First-principles data

At the r2SCAN+D4 level, Br_{Se} in Ag2AlBSe4 (I-4, no. 82) (1 in 16) shows a M_tot per cell of 1 μ_B and a max. atomic spin moment ms of 0.262 μ_B. At the PBEsol+SOC level, V_{O}^{×} (site 2 of 5) in LiUBO5 (P21/c, no. 14) (32-atom cell) (remark: doubtful: the moment doesn't fit the electron count, so bands are partly filled on this k-mesh) shows a M_tot per cell of 1.141 μ_B, a max. atomic spin moment ms of 0.995 μ_B and a maximum magnitude of the site-projected orbital moment of 1.787 μ_B. At the r2SCAN meta-GGA level, As substituting for S in BiGaO2S (P4mm) (1 in 6) shows a M_tot per cell of 1 μ_B and a max. atomic spin moment ms of 0.323 μ_B. According to GGA-PBEsol, V_{Sc}^{×} in Ba3Sc2WO9 (P-3m1, no. 164) (30-atom cell) has a M_tot per cell of 2.988 μ_B and a max. atomic spin moment ms of 0.647 μ_B. At the GGA-PBEsol level, Ti_{Y} in YScO4 (Cm, no. 8) (12.5% Ti) shows a M_tot per cell of 1 μ_B and a max. atomic spin moment ms of 0.207 μ_B. At the GGA-PBEsol level, Ga substituting for Co in MnCoPtZn (F-43m) (1 in 8) (remark: doubtful) shows a M_tot per cell of 34.89 μ_B. According to GGA-PBEsol, Sb_{W} in calcium tungstate (I41/a, no. 88) (12.5% Sb) has a M_tot per cell of 0.992 μ_B and a max. atomic spin moment ms of 0.083 μ_B. According to GGA-PBEsol, Cd substituting for Ag in Sr2AgO2Br (R-3m) (1 in 4) (remark: doubtful: the moment doesn't fit the electron count, so bands are partly filled on this k-mesh) has a M_tot per cell of 0.852 μ_B and a max. atomic spin moment ms of 0.128 μ_B. According to GGA-PBEsol, V_{Pt}^{×} (site 3 of 5) in TaFePt14 (P4/mmm, no. 123) (32-atom cell) (remark: doubtful) has a M_tot per cell of 8.239 μ_B. At the r2SCAN meta-GGA level, Bi_{Se} (site 1 of 2) in Cu3PS2Se2 (Pmn21, no. 31) (1 in 8) shows a M_tot per cell of 0.998 μ_B and a max. atomic spin moment ms of 0.195 μ_B. At the GGA-PBEsol level, Mg_{Si} in wurtzite-derived beryllium silicon nitride (1 in 16) (remark: doubtful: the cell isn't fully relaxed) shows a M_tot per cell of 2 μ_B and a max. atomic spin moment ms of 0.240 μ_B. At the LAK level, Bi substituting for Ti (site 1 of 2) in hexagonal BaTiO3 (P63/mmc) (1 in 6) shows a M_tot per cell of 1 μ_B and a max. atomic spin moment ms of 0.152 μ_B. According to DFT-LDA, a Re-for-Sn substitution in Sr<sub>2</sub>SnO<sub>4</sub> (P4<sub>2</sub>/ncm) (1/4 substitution) has a M_tot per cell of 3 μ_B and a max. atomic spin moment ms of 1.979 μ_B. According to WC, Bi_{Sn} in SnWO5 (C2, no. 5) (1 in 4) (remark: doubtful) has a M_tot per cell of 0.256 μ_B and a max. atomic spin moment ms of 0.065 μ_B. According to LDA+U, Cu_{i}^{×} in sodium peroxide (P63/mmc, no. 194) (32-atom cell) has a M_tot per cell of 1 μ_B and a max. atomic spin moment ms of 0.197 μ_B. At the DFT-LDA level, F_{O} (site 4 of 7) in Y3TaO7 (P-1, no. 2) (1 in 28) shows a M_tot per cell of 1 μ_B and a max. atomic spin moment ms of 0.359 μ_B.